Calculations on BeSiP2 [I-42d] with HSE06 yield a theoretical VBM–CBM gap of 1.85 eV. Calculations on a (010) slab of RuVO<sub>3</sub> [P-1, triclinic] (film thickness 8.5 Å) with HSE06 (remark: doubtful: the run may have ended in a false, metastable or unconverged electronic or spin state) yield an ionization potential of 5.05 eV. With r2SCAN, we obtain for Ag<sub>6</sub>Au<sub>2</sub>Mn [C2/m, monoclinic] a D(E) averaged from about 0.2 eV below to about 0.2 eV above E<sub>F</sub> of 0.299 states/eV per atom, a degree of spin polarisation around E<sub>F</sub> of -14.54 % and a largest atomic spin magnetic moment of 4.411 μ_B. Calculations on Zn<sub>6</sub>Hg<sub>4</sub>Cd<sub>2</sub>Te<sub>3</sub>Se<sub>9</sub> [Fmm2, orthorhombic] with HSE06 yield a theoretical VBM–CBM gap of 1.09 eV. With PBEsol, we obtain for a (001) slab of PtVB [Cmcm, orthorhombic] (film thickness 4.4 Å) a D(E) averaged from about 0.2 eV below to about 0.2 eV above E<sub>F</sub> of 0.865 states/eV per atom. With LDA, we obtain for InSbSe<sub>3</sub> [Cmc2<sub>1</sub>, orthorhombic] (remark: doubtful: it includes the strain energy of another functional's geometry) a formation energy from the elements of -0.35 eV per atom. Calculations on Mn substituting for Cu (next to 3 Cu and 9 Pt) in Pt2Cu [P3m1] (1 in 12) with HSE06 (remark: doubtful: it includes the strain energy of another functional's geometry) yield a substitution energy of -1.35 eV. With r2SCAN, we obtain for a (110) slab of CuAgScY [P4mm, tetragonal] (film thickness 11.9 Å) a D(E) averaged from about 0.2 eV below to about 0.2 eV above E<sub>F</sub> of 0.724 states/eV per atom.